When the reaction BuSH → SBu* + H* (by S-H scission; BuSH = butanethiol) on (-111) facet of monoclinic HfO2 bearing 2.3 terminal and 2.3 bridging hydroxyl (OH) groups per square nanometer (1.31 nm² periodic slab, gas held at 10 Pa) is calculated with transition-state theory on rev-vdW-DF2//r2SCAN+rVV10 (remark: this method missed its lab check on sticking probabilities; the product can fall back, so it assumes a further step that takes 1 s; with estimated vibrations), the log10 of the net rate per site in s⁻¹ at 150 °C, for this reaction in the absence of competing ones is -3.1, the log10 of the net rate per site in s⁻¹ at 250 °C, for this reaction in the absence of competing ones is -5.2, the log10 of the net rate per site in s⁻¹ at 350 °C, for this reaction in the absence of competing ones is -6.7 and the log10 of the net rate per site in s⁻¹ at 450 °C, for this reaction in the absence of competing ones is -7.7. We ran transition-state theory on optB88-vdW//r2SCAN+rVV10 on the reaction N-H* + Ru(EtCp)2 → N-Ru(EtCp)* + EtCpH (Ru(EtCp)2 = bis(ethylcyclopentadienyl)ruthenium) at a full inhibitor layer of (dimethylamino)trimethylsilane (bound by SiMe3(NMe2) + H* → SiC3H9* + C2H7N; 2.5 per nm²), less one molecule per cell, on amorphous Si2N2O surface terminated with 1.7 NH2, 3.4 OH and 3.4 NH groups per nm² (1.18 nm² periodic slab, gas held at 10 Pa) (remark: not checked against measurements; its edge-sharing tetrahedra may be unusually reactive; one patch of a glass that a learned potential made; the slab has a lower form; with estimated vibrations) and found that its log10 of the net rate per site in s⁻¹ at 150 °C, for this reaction in the absence of competing ones is -21.8, its log10 of the net rate per site in s⁻¹ at 250 °C, for this reaction in the absence of competing ones is -17.7 and its log10 of the net rate per site in s⁻¹ at 350 °C, for this reaction in the absence of competing ones is -15.1. We ran transition-state theory on rev-vdW-DF2//r2SCAN+rVV10 on the reaction Mo(NMe2)4 → C8H23MoN4* + H* (by C-H scission; Mo(NMe2)4 = tetrakis(dimethylamido)molybdenum) on disordered RuO2 layer on Ru(0001), with 3.8 OH per nm² (a model of ruthenium's native oxide) (1.57 nm² cell, gas at 10 Pa) (remark: this method missed its lab check on sticking probabilities; a structure isn't fully relaxed; includes a change of the surface's moments; includes a rearrangement of the surface; its electronic state is in doubt; one patch of a glass that a learned potential made; the product can fall back, so it assumes a further step that takes 1 s; with estimated vibrations) and found that its log10 of the net rate per site in s⁻¹ at 150 °C, for this reaction in the absence of competing ones is -5.6, its log10 of the net rate per site in s⁻¹ at 250 °C, for this reaction in the absence of competing ones is -4.5, its log10 of the net rate per site in s⁻¹ at 350 °C, for this reaction in the absence of competing ones is -3.8 and its log10 of the net rate per site in s⁻¹ at 450 °C, for this reaction in the absence of competing ones is -3.3. When the reaction [CH3O3S]* + MoCl5 → Cl* + [CH3O3S]MoCl4* at a full inhibitor layer of methanesulfonic acid (bound by MeSO3H → CH3SO3* + ½ H2; 5.6 per nm²), less one molecule per cell, on bare TiN(100) surface (1.78 nm² periodic slab, gas held at 10 Pa) is calculated with transition-state theory on r2SCAN+rVV10 (remark: not checked against measurements; each molecule is taken to wait as the bound ion; from a constrained structure, not a true saddle; the adsorbed precursor is ionized, so this holds only at about one per cell; with estimated vibrations), the log10 of the pre-exponential factor for the reaction from the adsorbed state in s⁻¹ at 400 °C is 10.8 and the log10(k/s⁻¹) from the adsorbed state at 400 °C is -20.2. We ran transition-state theory on r2SCAN+rVV10 on tetrakis(dimethylamido)hafnium adsorbed on a full inhibitor layer of butanethiol (bound by BuSH → C4H9S* + ½ H2; 6.1 per nm²) on clean W(110) (1.48 nm² periodic slab, gas held at 10 Pa) (remark: not checked against measurements; with estimated vibrations) and found that its log10(equilibrium coverage) of the molecularly adsorbed species at 250 °C, as a fraction of sites and with reactions neglected is -11.4. We ran r2SCAN+rVV10 on bis(2,4-dimethylpentadienyl)ruthenium adsorbed on clean Co(0001) (supercell area of 1.47 nm²) (remark: a lower, reacted state exists) and found that its shortest C–Co distance between the molecule and the surface (C in the molecule, Co in the surface) is 2.23 Å, its largest relative Ru–C bond length change (elongation) in the adsorbed molecule is 14 % and its net charge of the adsorbed molecule by Bader charge analysis is -0.01 e. When the reaction MoOCl4 → MoCl4* + O* on clean Ru(10-10) (0.92 nm² periodic slab, gas held at 10 Pa) is calculated with transition-state theory on rev-vdW-DF2//r2SCAN+rVV10 (remark: this method missed its lab check on sticking probabilities; a bond of the adsorbed molecule is much longer than in the gas; a higher saddle may lie on the way; its electronic state is in doubt; r2SCAN+rVV10's magnetism here may be an artefact; the product can fall back, so it assumes a further step that takes 1 s; with estimated vibrations), the log10 of the net rate per site in s⁻¹ at 150 °C, for this reaction in the absence of competing ones is 4.1, the log10 of the net rate per site in s⁻¹ at 250 °C, for this reaction in the absence of competing ones is 3.7, the log10 of the net rate per site in s⁻¹ at 350 °C, for this reaction in the absence of competing ones is 3.2 and the log10 of the net rate per site in s⁻¹ at 450 °C, for this reaction in the absence of competing ones is 2.7. We ran transition-state theory on optB88-vdW//r2SCAN+rVV10 on the reaction Ge-H* + MoOCl4 → Ge-Cl* + MoHOCl3 on Si0.5Ge0.5(100)-2×1 surface with one hydrogen atom bonded to each end of every dimer (1.22 nm² periodic slab, gas held at 10 Pa) (remark: r2SCAN+rVV10 missed its lab check on sticking probabilities; an electron probably moves on adsorption; one random arrangement of the alloy; with estimated vibrations) and found that its log10(k/s⁻¹) from the adsorbed state at 250 °C is 4.6.